We ran HSE12s on Sr6In2O (space group Fm-3m, cubic) and found that its calculated VBM–CBM gap is 0.00 eV.
We ran r2SCAN on BaNiF6 (space group R-3m, rhombohedral) (biaxially strained by +4.5% in the (0001) plane, cell otherwise fixed) and found that its calculated VBM–CBM gap is 2.11 eV.